Simulation summary

compound; space group; method; result
Ta5TiC3; P3m1; r²SCAN+D3(BJ)-ATM; atomic volume 14 A^3/atom
magnesium germanium nitride (MgGeN2); P3m1; DFT (PBEsol); "elastic modulus C33 281.1 GPa; elastic modulus C44 55.05 GPa; Hill-averaged Poisson ratio 0.280; longitudinal sound speed in the polycrystalline material 7.363 km s⁻¹; shear sound speed (polycrystalline) 4.071 km s⁻¹; elastic-constant Debye temperature TD 590.3 K"